rev-vdW-DF2 run on H-terminated Si(100)-(2×1) (one H per dimer atom), band of the antisymmetric deformation of CH3 bonded to C (2 modes per cell) at the reacting site after the step Si-H* + Hf(NEtMe)4 → Si-NEtMe* + HfH(NEtMe)3, in-plane cell area of 1.2 nm² (remark: the product may have lower forms) finished: harmonic wavenumber (intensity-weighted mean) = 1438 cm-1
r2SCAN+rVV10 run on one molybdenum atom on a free-standing graphene sheet with a 21.8° tilt boundary of 5- and 7-membered carbon rings, at the transition state for crossing the sheet finished: distance from the sheet's mid-plane = 0.41 Å, Bader charge of Mo = 1.58 e, Hirshfeld moment of Mo = 1.06 μB, net spin moment = 1 μB, shortest Mo-C distance = 1.91 Å, deformation energy of the sheet = 11.02 eV
transition-state theory on optB88-vdW//r2SCAN+rVV10 run on clean Mo(110), reaction MoCp2H2 → C10H11Mo* + H* (by C-H scission; MoCp2H2 = bis(cyclopentadienyl)dihydridomolybdenum) at a full inhibitor layer of butanethiol (bound by BuSH → C4H9S* + ½ H2; 5.9 per nm²), cell footprint 1.54 nm², gas pressure set to 10 Pa (remark: not checked against measurements; a structure isn't fully relaxed; from a constrained structure, not a true saddle; the inhibitors move aside, over an unknown barrier; with estimated vibrations) finished: log10 of the rate constant of the reaction from the adsorbed state in s⁻¹ (250 °C) = -38.3
HSE06 run on C (Fd-3m), Cd on C's site (remark: the host's gap may be too narrow) finished: transition level above valence band (+1/0) = 1.63 eV, transition level below conduction band (+1/0) = 3.67 eV, transition level above valence band (0/-1) = 2.51 eV, transition level below conduction band (0/-1) = 2.79 eV
HSE06 on r2SCAN+rVV10 geometries run on monoclinic ZrO2 (P21/c), 6.25% Si on cation sites, with adjacent dopant planes stacked along the polar phase's c axis, Zr30Si2O64 periodic cell, no epitaxial constraint, relaxed lattice (remark: not checked against measurements; the monoclinic phase is strongly distorted) finished: highest filled level relative to the polar Pca21 phase's (aligned at the anions) = -0.26 eV, lowest empty level relative to the polar Pca21 phase's (aligned at the anions) = -0.08 eV
LAK + defect scattering theory run on elemental tantalum (Ta) (Im-3m, no. 229), substitutional copper impurity finished: residual resistivity in the dilute limit = 5.15 μΩ cm per at.%
HSE06 on r2SCAN geometries run on low-density non-crystalline InGaZnO4 (mass density 5.53 g/cm³), Zn atom (neighbours O at 1.91, 1.92 and 1.98 Å; H at 1.75 Å; nearest metal Zn at 3.09 Å; 1.75 Å from the defect) at interstitial H (charge 0; as H on metal; nearest metals Zn at 1.7 Å, Zn at 1.8 Å, Ga at 3.1 Å, Zn at 3.4 Å and Ga at 3.6 Å) (remark: a learned potential made the glass; the structure isn't a minimum in HSE06; the isotropic part lacks core polarization; this form is never the stable one in HSE06) finished: isotropic ⁶⁷Zn hyperfine coupling = -28.1 MHz, principal ⁶⁷Zn hyperfine value (smallest in size) = -9.8 MHz, principal ⁶⁷Zn hyperfine value (middle in size) = -33.1 MHz, principal ⁶⁷Zn hyperfine value (largest in size) = -41.3 MHz
HSE06 run on 4H-carborundum, gadolinium-for-silicon substitution, substitutional 2a site bonded to 4 C, mean bond length at the site 1.88 Å, atoms exchanged with the pure elemental phases (remark: the guest's 4f shell is frozen; not checked against measurements) finished: formation energy with Fermi level in mid gap = 4.00 eV, most stable charge with Fermi level in mid gap = -1 e, formation energy with Fermi level at valence band top (charge +1) = 4.46 eV, formation energy with Fermi level at valence band top (charge 0) = 4.77 eV, formation energy with Fermi level at valence band top (charge -1) = 5.57 eV
r²SCAN run on S-doped Σ13 (431)[-111] symmetric tilt grain boundary in fcc Cu, in the boundary plane on an Cu site, 1 solute per 0.98 nm² (remark: this method missed its lab check) finished: segregation energy from a substitutional site in bulk Cu (negative if bound) = -1.09 eV
r²SCAN run on C-substituted GaAs (F-43m, 3.7% C occupancy on the As site, 8.1×10²⁰ cm⁻³), periodic arrangement of neutral dopant atoms, cell size and shape as in the undoped r2SCAN bulk (remark: the same calculation in HSE06 missed its lab check) finished: change from spin-orbit coupling in the optical effective mass (undoped host with as many holes in rigid bands) = 23 %
HISS + transition-state theory with r2SCAN prefactors run on an O vacancy in amorphous In-Ga oxide (In:Ga = 3:1), 180-atom sample no. 7 (remark: a learned potential made the glass; not checked against measurements) finished: log10 of the defect's diffusivity in cm²/s (charge +2, at 100 °C) = -24.4, log10 of the defect's diffusivity in cm²/s (charge +2, at 200 °C) = -19.8, log10 of the defect's diffusivity in cm²/s (charge +2, at 300 °C) = -16.9, log10 of the defect's diffusivity in cm²/s (charge +2, at 400 °C) = -14.8
transition-state theory on optB88-vdW//r2SCAN+rVV10 run on amorphous HfO2 with 6.7 OH/nm², reaction O-H* + HfCp(NMe2)3 → O-Hf(C5H5)(NMe2)2* + HNMe2 (HfCp(NMe2)3 = (cyclopentadienyl)tris(dimethylamido)hafnium) at a full inhibitor layer of acetic acid (bound by AcOH + OH* → C2H3O2* + H2O; 6.7 per nm²), less one molecule per cell,, cell footprint 1.19 nm², gas pressure set to 10 Pa (remark: not checked against measurements; a surface atom is drawn up, over an unknown barrier; from a constrained structure, not a true saddle; one patch of a glass that a learned potential made; the top may be a constrained point on the way into the layer; with estimated vibrations) finished: Arrhenius activation energy of the reaction from the adsorbed state (250 °C) = 2.50 eV, log10 of the rate constant of the reaction from the adsorbed state in s⁻¹ (250 °C) = -16.0, log10 of the reaction probability per collision (250 °C) = -26.4
PBEsol run on interstitial H in a stack of amorphous SiO2 between TiN(001) electrodes with 1.7 more O per nm², 3.2 Å inside the electrode from interface 1, 8.6×10¹³ per cm² (remark: one site in one model; not checked against measurements) finished: formation energy at the electrode's Fermi level (against H2 molecules) = 2.05 eV
transition-state theory with Eckart tunneling on r2SCAN-D4//ωB97X-D3(BJ) run on the gas-phase silylation Al(CH3CH(CH3)O)(CH3)2 + SiH4 → Al(SiH3)(CH3)2 + CH3CH(CH3)OH (remark: not checked against measurements) finished: log10 of the rate constant in cm³ molecule⁻¹ s⁻¹ (100 °C, high-pressure limit) = -28.3, log10 of the rate constant in cm³ molecule⁻¹ s⁻¹ (200 °C, high-pressure limit) = -25.1, log10 of the rate constant in cm³ molecule⁻¹ s⁻¹ (300 °C, high-pressure limit) = -23.0, log10 of the rate constant in cm³ molecule⁻¹ s⁻¹ (400 °C, high-pressure limit) = -21.5
HSE06 run on fluorite-type AuGa2 (remark: not checked against measurements) finished: Fermi surface area summed over both spins = 29.2 Å⁻², mean Fermi velocity = 14.2 ×10⁵ m/s, density of states at the Fermi level = 0.263 states/(eV atom)
r2SCAN+rVV10 run on Pca2₁ Hf0.5Zr0.5O2 with 6.25% Cr on cation sites, compensated by vacancies on 1.56% of O sites, stress-free, one Hf15Zr15Cr2O63 SQS, monodomain, 1 = long axis, 3 = polarization direction with fluorite as the nonpolar reference (remark: not checked against measurements) finished: piezoelectric constant e33 = -1.60 C/m², piezoelectric constant e31 = -1.34 C/m², piezoelectric constant e32 = -1.40 C/m², piezoelectric constant e15 = -0.21 C/m², piezoelectric constant e24 = 0.60 C/m²